{"compound": "orthorhombic Pb₃Ni₂O₅", "space_group": "Cmmm, no. 65", "method": "r2SCAN", "remark": "doubtful", "spin polarisation of the electronic states near the Fermi level [%]": -32.58}
{"compound": "tetragonal CoPt₃Fe₁₂", "space_group": "P4/mmm, no. 123", "method": "PBEsol", "spin polarisation of the electronic states near the Fermi level [%]": -40.37, "maximum spin magnetic moment on a single atom [μB]": 2.802}
{"compound": "tetragonal Co₂Ni₃", "space_group": "I4/mmm, no. 139", "experiment": "Co0.4Ni0.6 (alloy, Fm-3m): magnetic anisotropy constant -0.0074 MJ/m³ (293 K, K1; composition in %)", "method": "PBEsol", "spin polarisation of the electronic states near the Fermi level [%]": -70.59, "spin-orbit-induced magnetic anisotropy energy (positive for an easy axis) [meV per atom]": 0.036, "magnetocrystalline anisotropy constant K (K > 0 for an easy axis) [MJ/m³]": 0.557, "μ_orb of the most magnetic element [μB]": 0.075}
{"compound": "Ti3VS3Se5", "space_group": "P3m1", "method": "r2SCAN+D3(BJ)", "spin polarisation of the electronic states near the Fermi level [%]": 10.02, "maximum spin magnetic moment on a single atom [μB]": 1.162}
{"compound": "RuPd8", "space_group": "I4/mmm", "method": "r2SCAN", "spin polarisation of the electronic states near the Fermi level [%]": -42.42, "Voigt–Reuss–Hill shear modulus [GPa]": 69.12, "E_VRH [GPa]": 184.4, "C11 [GPa]": 294.8, "C12 [GPa]": 103.5, "C13 [GPa]": 156.9}
{"compound": "tetragonal Pd₂Co₃Pt₂Ni", "space_group": "I4̄m2, no. 119", "system": "(100) in-plane biaxial strain of +1.5%, no out-of-plane cell relaxation", "method": "HSE06", "spin polarisation of the electronic states near the Fermi level [%]": -24.38, "maximum spin magnetic moment on a single atom [μB]": 2.562}
{"compound": "TiPt6Ge6", "space_group": "P6/mmm", "method": "WC", "spin polarisation of the electronic states near the Fermi level [%]": 14.50, "maximum spin magnetic moment on a single atom [μB]": 0.646}
{"compound": "rhombohedral FeCl₂F₆", "space_group": "R3̄, no. 148", "system": "keeping the OsCl₂F₆ lattice", "method": "LDA", "spin polarisation of the electronic states near the Fermi level [%]": 94.77, "maximum spin magnetic moment on a single atom [μB]": 2.195}
{"compound": "monoclinic BaV₃O₈", "space_group": "C2/m, no. 12", "system": "+1% isotropic strain within the (001) plane", "method": "BEEF-vdW", "spin polarisation of the electronic states near the Fermi level [%]": 90.75, "maximum spin magnetic moment on a single atom [μB]": 0.863}
{"compound": "Cu4Ni2SiGeO10", "space_group": "Cm", "system": "+2.25% uniaxial strain along [001], other dimensions held", "method": "PBEsol", "spin polarisation of the electronic states near the Fermi level [%]": -9.19, "maximum spin magnetic moment on a single atom [μB]": 1.538}
{"compound": "tetragonal GaMnIr₂", "space_group": "P4/mmm, no. 123", "system": "all spins aligned parallel", "method": "r2SCAN", "remark": "doubtful: the average over energy may be far from the value at the Fermi level itself, and can even change the other way", "spin polarisation of the electronic states near the Fermi level [%]": 75.78}
{"compound": "tetragonal Mn₃Co₄Sn", "space_group": "P4/mmm, no. 123", "method": "r2SCAN", "remark": "doubtful", "spin polarisation of the electronic states near the Fermi level [%]": 51.99}
{"compound": "KReF6", "space_group": "Fm-3m", "system": "+3% uniaxial strain along [110]", "method": "HLE17", "spin polarisation of the electronic states near the Fermi level [%]": 100, "maximum spin magnetic moment on a single atom [μB]": 1.658}
{"compound": "cubic CoCu₄In", "space_group": "F4̄3m, no. 216", "method": "r2SCAN+rVV10", "remark": "doubtful: the cells may be in different spin or electronic states, so their differences needn't come from the stated change", "spin polarisation of the electronic states near the Fermi level [%]": -60.73, "maximum spin magnetic moment on a single atom [μB]": 1.801}
{"compound": "orthorhombic CdCoF₅", "space_group": "Immm, no. 71", "system": "shear strain of +1.2% between the [010] and [001] directions", "method": "PBEsol", "remark": "doubtful: two programs disagree under PBEsol", "spin polarisation of the electronic states near the Fermi level [%]": -85.44}
{"compound": "rhombohedral Ru₂Al₂Co", "space_group": "R3m, no. 160", "method": "PBEsol", "spin polarisation of the electronic states near the Fermi level [%]": -4.95}
{"compound": "cubic IrMn₇", "space_group": "Fm3̄m, no. 225", "system": "+1% axial strain along [001] at fixed cross-section", "method": "PBEsol", "spin polarisation of the electronic states near the Fermi level [%]": 1.81, "maximum spin magnetic moment on a single atom [μB]": 0.040, "ΔE vs. the undeformed cell [meV per atom]": 1.428, "σ (uniaxial, tension positive) [GPa]": 4.476}
{"compound": "rhombohedral Ni₂Co₄Pd", "space_group": "R3m, no. 160", "method": "PBEsol", "spin polarisation of the electronic states near the Fermi level [%]": -72.37, "maximum spin magnetic moment on a single atom [μB]": 1.757}
{"compound": "rhombohedral AgMnSe₂", "space_group": "R3m, no. 160", "method": "PBEsol", "remark": "doubtful", "spin polarisation of the electronic states near the Fermi level [%]": 21.71}
{"compound": "tetragonal Co₃Al", "space_group": "P4/mmm, no. 123", "method": "PBEsol", "spin polarisation of the electronic states near the Fermi level [%]": -60.93, "maximum spin magnetic moment on a single atom [μB]": 1.697}
{"compound": "tetragonal Li₄MnPd₅", "space_group": "P4/mmm, no. 123", "method": "HSE06", "remark": "not the ground state", "spin polarisation of the electronic states near the Fermi level [%]": -2.68, "maximum spin magnetic moment on a single atom [μB]": 4.435}
{"compound": "cubic HfFe₂Al", "space_group": "Pm3̄m, no. 221", "method": "TM", "remark": "doubtful", "spin polarisation of the electronic states near the Fermi level [%]": -8.69}
{"compound": "tetragonal YbMnIn₅", "space_group": "P4/mmm, no. 123", "method": "r2SCAN", "remark": "doubtful", "spin polarisation of the electronic states near the Fermi level [%]": -18.23}
{"compound": "tetragonal Eu₄Sb₂O", "space_group": "I4/mmm, no. 139", "system": "+0.8% isotropic strain within the (001) plane", "method": "PBEsol", "spin polarisation of the electronic states near the Fermi level [%]": 98.52, "maximum spin magnetic moment on a single atom [μB]": 6.635, "ΔE vs. the undeformed cell [meV per atom]": 1.031, "average in-plane stress (σxx + σyy)/2 (tensile > 0) [GPa]": 0.922}
{"compound": "Zr5Au4Co", "space_group": "P4/mmm", "method": "r2SCAN", "spin polarisation of the electronic states near the Fermi level [%]": 11.09, "maximum spin magnetic moment on a single atom [μB]": 1.461}
{"compound": "cubic EuMg₅", "space_group": "F4̄3m, no. 216", "method": "PBEsol", "spin polarisation of the electronic states near the Fermi level [%]": 40.82, "maximum spin magnetic moment on a single atom [μB]": 6.955, "total-energy difference E − E_P6/mmm [meV per atom]": 6.98}
{"compound": "hexagonal CdCeCu₂", "space_group": "P6₃/mmc, no. 194", "method": "r2SCAN", "remark": "doubtful", "spin polarisation of the electronic states near the Fermi level [%]": 41.91}
{"compound": "tetragonal SrEuAu₄Sn₄", "space_group": "P4mm, no. 99", "method": "r2SCAN", "spin polarisation of the electronic states near the Fermi level [%]": 39.87, "maximum spin magnetic moment on a single atom [μB]": 6.522}
{"compound": "GdTe2", "space_group": "P4/nmm", "method": "WC", "spin polarisation of the electronic states near the Fermi level [%]": -71.61, "maximum spin magnetic moment on a single atom [μB]": 6.888}
{"compound": "trigonal Ti₂WPt₃", "space_group": "P3m1, no. 156", "system": "at 9 GPa", "method": "r2SCAN", "spin polarisation of the electronic states near the Fermi level [%]": 15.68, "maximum spin magnetic moment on a single atom [μB]": 0.644}
{"compound": "rhombohedral RbPrSe₂", "space_group": "R3̄m, no. 166", "system": "at 2 GPa", "method": "r2SCAN", "spin polarisation of the electronic states near the Fermi level [%]": 100}
{"compound": "tetragonal TaNbCo₄Al₂", "space_group": "P4/mmm, no. 123", "method": "PBEsol", "remark": "doubtful", "spin polarisation of the electronic states near the Fermi level [%]": 25.96}